* Sr2PCl in R-3m: r²SCAN+rVV10 volume 30 Å3/atom
* monoclinic Y3HfN4 in C2/m: r2SCAN meta-GGA volume 14 Å3/atom